bare Ru(0001) slab, adsorbed product of the step WF4* → WF3* + F* (earlier: WF6 dissociates at its bond to F, then the fragment gives F to the face), surface coverage 0.99 nm⁻²
functional: r²SCAN on r²SCAN+rVV10 geometries
remark: the product may have lower forms
work function after adsorption: 6.07 eV